Computed values

Calculations on a Si vacancy with added 2 H near the interface of HfSiO4 on Si(001) (3.1 Å into the Si from interface 1, the upper (001) face of Si against HfSiO4) with HSE (remark: one site in one model; this method missed its lab check) yield an a_iso (29Si, atom with the most spin, q = +1) of -87.9 MHz.
With HSE, we obtain for a missing Si atom close to the Al₂O₃/Si(001) heterointerface (0.4 Å into the Si from interface 2, the lower (001) face of Si against Al2O3, at a site bonded to 2 O + 2 Si) (remark: one site in one model; the carrier is trapped on other atoms nearby; its rebonding leaves an atom further out short of a bond; this method missed its lab check) an a_iso (29Si, atom with the most spin, q = +1) of -199.8 MHz.
With HSE, we obtain for interstitial N near the interface of Si4O5N2 on Si(001) (1.5 Å into the Si from interface 2, bonded to 3 Si at charge +1, bonded to 2 Si at charge -1) (remark: one site in one model; its rebonding leaves an atom further out short of a bond; this method missed its lab check) an a_iso (29Si, atom with the most spin, q = 0) of -201.2 MHz.
Calculations on interstitial H near the Si₃N₄/Si(111) interface (0.6 Å into the amorphous Si3N4 from interface 1, bonded to 1 N at charge +1, bonded to 1 Si at charge -1) with HSE (remark: one site in one model; its rebonding leaves an atom further out short of a bond; this method missed its lab check) yield an a_iso (29Si, atom with the most spin, q = 0) of -317.7 MHz.
With HSE, we obtain for an N vacancy with added Cl near the interface of Si₃N₄ on the polar faces of Al₀.₂₅Ga₀.₇₅N (1.2 Å into the amorphous Si3N4 from interface 1, the metal face, (0001), of Al0.25Ga0.75N against Si3N4) (remark: one site in one model; this method missed its lab check) an a_iso (29Si, atom with the most spin, q = +1) of -787.8 MHz.
With HSE, we obtain for an O vacancy near the interface of Al2SiO5 on GaN(0001) (3.3 Å into the amorphous Al2SiO5 from interface 2, the N face, (000-1), of GaN against Al2SiO5, at a site bonded to 1 Al + 1 Si) (remark: one site in one model; this method missed its lab check) an a_iso (29Si, atom with the most spin, q = +1) of -625.1 MHz.
With HSE, we obtain for an O vacancy near the interface of SiO2 on Si(001) (model 3) (4.2 Å into the amorphous SiO2 from interface 1, at a site bonded to 2 Si) (remark: one site in one model; this method missed its lab check) an a_iso (29Si, atom with the most spin, q = +1) of -1118.0 MHz.
Calculations on silicon substituted for carbon near the interface of Al₂O₃ with the (0001) face of 4H-SiC (3.2 Å into the 4H-SiC from interface 2, the C face, (000-1), of 4H-SiC against Al2O3, at a site bonded to 4 Si) with HSE (remark: one site in one model; this method missed its lab check) yield an a_iso (29Si, atom with the most spin, q = -1) of -208.3 MHz.
With HSE, we obtain for silicon substituted for carbon near the interface of SiO₂ with the (1-100) face of 4H-SiC (0.7 Å into the 4H-SiC from interface 1, at a site bonded to 4 Si) (remark: one site in one model; this method missed its lab check) an a_iso (29Si, atom with the most spin, q = +3) of -96.4 MHz.
Calculations on an N vacancy near the interface of SiO2 on Si3N4 (model 2) (2.2 Å into the amorphous Si3N4 from interface 2, at a site bonded to 3 Si) with HSE (remark: one site in one model; this method missed its lab check) yield an a_iso (29Si, atom with the most spin, q = 0) of -668.7 MHz.
With HSE, we obtain for a V_O–2H complex near the HfO₂/Si(001) interface (2.7 Å into the amorphous HfO2 from interface 1, the upper (001) face of Si against HfO2) (remark: one site in one model; this method missed its lab check) an a_iso (29Si, atom with the most spin, q = +1) of -194.9 MHz.
Calculations on an O vacancy with added F near the interface of SiO₂ on relaxed Si₀.₅Ge₀.₅(001) (0.0 Å into the amorphous SiO2 from interface 1) with HSE (remark: one site in one model; its depth differs with its charge; this method missed its lab check) yield an a_iso (29Si, atom with the most spin, q = 0) of -375.9 MHz.
With HSE, we obtain for an O-vacancy complex with 2 N in place of 2 neighboring O, near the interface between amorphous SiO₂ and the amorphous InGaZnO₄ beneath it (0.8 Å into the amorphous InGaZnO4 from interface 1) (remark: one site in one model; involves a charge at which two N have bonded as N2 or its anion; this method missed its lab check) an a_iso (29Si, atom with the most spin, q = +5) of -1101.2 MHz.